Computed values

With PBEsol on HSE06 geometries, we obtain for interstitial H in 3C-SiC (space group F-43m) (3C polytype, charge 0, spin 1/2, about Cs symmetry, nucleus: C with 1 H at 1.08 Å and 3 Si at 1.87 Å, 2.74 Å from the atom with the most spin) (remark: this charge is never the stable one; the cell is far too small for this state) an isotropic ¹³C hyperfine coupling a of 36.0 MHz, an axial ¹³C hyperfine coupling b (A∥ = a + 2b) of 0.81 MHz and a net spin on the atom (in its Voronoi cell) of 0.010 electrons.